Computed values

The reaction Hf(C2H5)4* → Hf vacancy + Hf(C2H5)4(g) at a top Hf atom (originally bonded to 6 F; already out on the surface, 6.3 Å from its lattice site) on m-HfO2(-111) fluorinated to 18.3 F per nm² (reconstructed surface, 1.31 nm² cell) was studied in ωB97M-V//r2SCAN+rVV10 (remark: not checked against measurements; includes a rearrangement of the surface; the surface has many rebuilt forms, and lower ones may exist; the surface is metastable, as it has a lower form), where its desorption energy of the volatile etch product equals 1.92 eV.

The reaction Co(NMe3)* + 2 Cl* → CoCl2(NMe3)(g) at the added Co atom (originally bonded to 4 Cl) on (10-14) CoCl2 with one additional CoCl2 unit (surface area of 1.49 nm² per cell) was studied in RPBE//r2SCAN+rVV10 (remark: not checked against measurements; its electronic state is in doubt), where its desorption energy of the volatile etch product equals 0.49 eV.

Within HSE06-D3(BJ)//r2SCAN+rVV10, the reaction Al(TMEDA)* + 3 F* → Al vacancy + AlF3(TMEDA)(g) (TMEDA = tetramethylethylenediamine) at a top Al atom (originally bonded to 6 F) on α-AlF3(01-12) at its sixfold-coordinated site (surface area of 1.92 nm² per cell) (remark: not checked against measurements) is found to have a desorption energy of the volatile etch product of 5.86 eV.

The reaction ScBr3* → Sc vacancy + ScBr3(g) at a top Sc atom (originally bonded to 6 F) on ScF3(100) at its sixfold site (1.62 nm² cell) was studied in ωB97M-V//r2SCAN+rVV10 (remark: not checked against measurements; a state may be metastable; includes a rearrangement of the surface; the vacancy's form may be peculiar to r2SCAN+rVV10), where its desorption energy of the volatile etch product equals 4.38 eV.